DFT results

TiGeO4 (C2/m, no. 12); r2SCAN; strong optical absorption onset E_onset at 10 μm⁻¹: 3.681 eV; 589 nm reflectivity: 15.70 %; real part of the complex refractive index at 589 nm: 2.312; Im(ñ) at 589 nm: 0.000; real part of the complex refractive index at 193 nm: 2.216; Im(ñ) at 193 nm: 0.820
Ru2AgNiAl4 (P4mm, no. 99); TM; volume: 13.5 A^3/atom